[r2SCAN with HSE06 band edges] Zn₄P₆N₁₂S (I-43m), nitrogen vacancy (VN) (remark: further charges may be stable): E_ZPL (hole capture, initial charge -1) = 3.05 eV, relaxation energy E_rel (hole capture, initial charge -1) = 0.81 eV, average phonon energy for hole capture in charge state -1 = 76 meV, classical NMP hole-capture barrier (initial charge state -1) = 1.54 eV, PL peak position for radiative hole capture by the -1 charge state = 2.23 eV, spectral width of the emission at T = 300 K (h⁺ capture, initial q = -1) = 0.62 eV
[r2SCAN with HSE06 band edges] Ba3ZnON2 (P4/mmm), Mn on Zn's site (remark: further charges may be stable): E_ZPL (hole capture, initial charge 0) = 0.71 eV, relaxation energy E_rel (hole capture, initial charge 0) = 0.33 eV, average phonon energy for hole capture in charge state 0 = 29 meV, Huang–Rhys factor S (lower bound, hole capture, q = 0) = 11.4, classical NMP hole-capture barrier (initial charge state 0) = 0.11 eV, PL peak position for radiative hole capture by the 0 charge state = 0.38 eV
[DFT (r2SCAN)] cubic SrVO3 (Pm-3m), (100) surface, ending in VO2 over SrO: vacuum work function = 4.46 eV
[r2SCAN with HSE06 band edges] ordered CuInSe₀.₅S₁.₅ (C2), substitutional magnesium impurity at the copper site (MgCu): (+1/0) charge transition level above the VBM = 1.08 eV, (+1/0) charge transition level below the CBM = 0.01 eV
[hybrid DFT (HSE06)] ZrGe2O6 (C2/c), Al on Zr's site: (+1/0) charge transition level above the VBM = 1.31 eV, (+1/0) charge transition level below the CBM = 4.74 eV, (0/−1) charge transition level above the VBM = 1.48 eV, (0/−1) charge transition level below the CBM = 4.57 eV
[DFT (r2SCAN)] brookite TiO2 (Pbca): closest Ti–O contact distance = 1.86 Å
[DFT (r2SCAN)] LaPO4 (P21/c), (011) surface, ending in O over O and La: occupied surface-state energy relative to the VBM = 0.22 eV, direction-averaged surface stress (tensile positive) = 1.6 N/m
[r2SCAN with HSE06 band edges] LaAgOS (P4/nmm), sulfur-on-oxygen antisite defect (SO), at the defect's most favorable μ limit (remark: further charges may be stable; The perfect crystal gains by a distortion that a defect or a carrier set off in another calculation, so it is probably unstable at 0 K, and these numbers are for the undistorted form): formation energy for EF in the middle of the band gap = 2.07 eV